Simulation summary

r²SCAN+rVV10//rev-vdW-DF2 gives Zn(C₂H₅)(acac)* on Rh(111) (acac: acetylacetonate) (remark: the same calculation in rev-vdW-DF2 missed its lab check; the slab's lower magnetic state isn't used) an E_ad (negative = bound) of -3.03 eV and an energy of formation from Zn(s), CH₄(g), H₂O(g) and H₂(g) of 4.85 eV.

ωB97M-V//r²SCAN+rVV10 gives NbF5 adsorbed on α-cristobalite SiO2(101) with 4.9 single silanols per nm² (coverage 0.61 per nm², intact) (remark: the same calculation in r2SCAN+rVV10 missed its lab check; counts from the monomer, though the vapour can be largely dimers) an energy of adsorption, negative when adsorption is favorable of -1.22 eV.

rev-vdW-DF2 gives RuF5 adsorbed on Al-terminated RuAl(100) (remark: this method missed its lab check) an E_ad (negative = bound) of -8.92 eV and an energy of formation from Ru(s), HF(g) and H₂(g) of -4.53 eV.

rev-vdW-DF2//r²SCAN+rVV10 gives HNMe2 adsorbed on diamond(100)-(2×1), with one H on each dimer atom (molecular adsorption, coverage 0.99 nm⁻²) (remark: not checked against measurements) an energy of adsorption, negative when adsorption is favorable of -0.26 eV.

optB88-vdW//rev-vdW-DF2 predicts that HCHO on the Si-terminated (021) facet of TiSi₂ in the C49 structure (axis convention a < c < b) (remark: the same calculation in rev-vdW-DF2 missed its lab check; the surface itself rearranges) has an E_ad (negative = bound) of -1.96 eV and a formation energy w.r.t. CH₄(g) + H₂O(g) + H₂(g) of 0.31 eV.

vdW-DF2 gives C2H5SH* on an otherwise adsorbate-free Mo(110) facet (molecular adsorption, coverage 0.89 nm⁻²) (remark: the same calculation in r2SCAN+rVV10 missed its lab check; at best metastable, as a reacted form is lower in r2SCAN+rVV10) an energy of adsorption, negative when adsorption is favorable of -1.07 eV.

r²SCAN+rVV10 predicts that BF₃ adsorbed on the bare (111) facet of Ni (molecular adsorption, coverage 1.20 nm⁻²) (remark: this method missed its lab check) has an energy of adsorption, negative when adsorption is favorable of -0.31 eV.

RPA+rSE@PBEsol//r²SCAN+rVV10 predicts that TiCl4 adsorbed on bare GaAs(110) (coverage 0.74 per nm², intact) (remark: not checked against measurements) has an energy of adsorption, negative when adsorption is favorable of -1.34 eV.